Calculated properties

•Si≡N3 defect near the interface of Si3N4 on polar-face Al0.25Ga0.75N, 5.1 Å into the amorphous Si3N4 from interface 2, the N face, (000-1), of Al0.25Ga0.75N against Si3N4, total charge 0, reaction: Si• + H2 → Si-H + H; r2SCAN+rVV10 (remark: one path at one site in one model; not checked against measurements); forward activation energy 0.40 eV; reverse barrier 0.12 eV; energy of the final state relative to the initial state 0.27 eV
non-polar orthorhombic (Pbcn) HfO2 with V on 6.25% of the cation sites and N on 3.12% of the anion sites, stress-free, one quasi-random Hf30V2O62N2 cell; LDA (remark: not checked against measurements); shortest cell edge in the pseudocubic setting 4.865 Å; intermediate pseudo-cubic cell parameter 5.110 Å; longest pseudocubic lattice parameter 5.622 Å
Si(110)/SiO2 interface, Si dangling bond (backed by three Si, a centre of the Pb family) near the interface, distance from interface 2 into the Si: 0.8 Å; HISS (remark: one site in one model; the same calculation in HSE06 failed its lab check); +1/0 CTL with respect to the VBM of Si 0.25 eV
Ge(001)-(2×1)-H surface with the in-plane lattice strained +1.5% from its unstrained value, reaction H* + H* → H2(g) (recombinative desorption; both atoms leave one Ge atom) with both atoms from the first of two neighbouring top atoms that aren't dimerised (GeH-H and GeH-H), 2.64 nm² slab cell; RPBE//r2SCAN+rVV10 (remark: r2SCAN+rVV10 missed its lab check on barriers); activation energy barrier (Ea) 1.56 eV; reverse barrier from the adsorbed products 0.78 eV
gas-phase reaction Cu(acac)2 + Zn(C2H5)2 → Cu(C2H5)(acac) + Zn(C2H5)(acac), acac: acetylacetonate; transition-state theory with Eckart tunneling on ωB97M-V//ωB97X-D3(BJ) (remark: not checked against measurements; overstated, as the saddle lies below the reactants); log10 k_HPL at 100 °C (k in cm³/molecule/s) -13.2; log10 k_HPL at 200 °C (k in cm³/molecule/s) -13.9; log10 k_HPL at 300 °C (k in cm³/molecule/s) -14.2; log10 k_HPL at 400 °C (k in cm³/molecule/s) -14.5
one Zn atom on free-standing graphene with a six-atom hole (one ring) whose 6 rim atoms each carry one F, at the transition state for passing through; r2SCAN+rVV10 (remark: the spin state depends on the k-mesh); Zn magnetic moment (Hirshfeld) 0.19 Bohr magnetons; N↑ − N↓ 0.32 Bohr magnetons
amorphous 5:1:6 indium-gallium-zinc oxide, In atom (bonded to 6 O at 2.10 to 2.29 Å), quenched structure 4, no defects; HSE06 on r2SCAN geometries (remark: such values missed their lab check, which had only other elements; a learned potential made the glass); indium-115 quadrupolar coupling C_Q 144 MHz
gaseous OsH3, name: osmium trihydride; binary-encounter-Bethe (BEB) theory on Hartree-Fock orbitals with an ωB97M-V threshold (remark: not checked against measurements; Hartree-Fock's electronic state may differ from DFT's); total electron impact ionisation cross-section at 10 eV 0.177 Å²; total electron impact ionisation cross-section at 12 eV 0.582 Å²; total electron impact ionisation cross-section at 15 eV 1.81 Å²; total electron impact ionisation cross-section at 20 eV 3.82 Å²; total electron impact ionisation cross-section at 30 eV 6.15 Å²; total electron impact ionisation cross-section at 50 eV 7.65 Å²
pristine rutile TiO2(110) after substitution of 2 F for each of 2.6 O/nm², removal of one surface atom as TiF4(g), lateral cell area of 1.15 nm²; HSE06//r2SCAN+rVV10 (remark: not checked against measurements; an upper bound; sensitive to the slab's thickness); removal energy at the easiest site found, with any ligands taken from the surface 3.93 eV
Cl substituting for Si at the metastable form of the coincidence interface of Si-terminated NiSi2(111) with O-terminated α-quartz SiO2(0001), 1 solute per 0.88 nm², 7:4 surface unit cell match, twist angle 19.1°, SiO2 strain 2.4% and 2.4%; PBEsol (remark: the same calculation in r2SCAN missed its lab check; an idealized interface, with no sites tried inside the SiO2; the partner has distorted; the clean interface may be only metastable; the conductor would break within itself first; the fracture surfaces are metastable; the bare oxygen-rich face may have a lower form); Rice-Wang strengthening energy per solute atom (positive = strengthening, negative = embrittling), solute remaining on the NiSi2 surface -1.65 eV
monoclinic HfO2, vacancy-mediated S diffusion on the O sublattice, path: the lowest for long-range travel within one plane, charge +2; r2SCAN (remark: a rival form or path lies close; not checked against measurements); ΔVm (> 0 if the migration barrier rises under compression) 3.2 Å3; dE_m/dε for in-plane biaxial strain, (001) plane (ε > 0 in tension) -8 meV/%; strain derivative of the migration barrier for uniaxial stress along [100] (tensile strain positive) 44 meV/%
gas-phase reaction SbH2(iBu) → SbH3 + Me2C=CH2; ωB97M-V//PBE0-D3(BJ) (remark: not checked against measurements); molar enthalpy of reaction, Δ_rH_m, at 298 K 79.7 kJ mol⁻¹; G(products) − G(reactants) at 298 K and 1 bar 36 kJ mol⁻¹; G(products) − G(reactants) at 500 K and 1 bar 5 kJ mol⁻¹; G(products) − G(reactants) at 700 K and 1 bar -25 kJ mol⁻¹
the gas-phase dissociative ionization e⁻ + MnBr(CO)2 → Mn(CO)2⁺ + Br + 2 e⁻; r2SCAN-D4//ωB97X-D3(BJ) (remark: not checked against measurements); thermochemical threshold at 0 K 10.47 eV
WHCl4* + H* → WCl4* + H2* on W(110); optB88-vdW//rev-vdW-DF2 (remark: the same calculation in rev-vdW-DF2 missed its lab check; only an estimate, as no saddle converged); Ea relative to separately adsorbed reactants 1.37 eV
SrTiO3 perovskite containing 1 strontium vacancy and 1 oxygen vacancy per 8 formula units, most stable configuration found, fully relaxed, monoclinic Cm, pseudocubic a ≤ b ≤ c; PBEsol (remark: not checked against measurements; functionals disagree on whether it's polar; omits the quantum motion that keeps real SrTiO3 non-polar; includes local shifts around the defects); average Ti polar off-centering along a 0.071 Å; mean Ti polar displacement ⟨ub⟩ 0.071 Å; average polar shift of Ti in the c direction 0.025 Å
gaseous PtCl4⁺, rearranged, cation of: platinum tetrachloride; ωB97M-V//ωB97X-D3(BJ) (remark: a ground state's spin is unsure); ground-state 2S + 1 value 2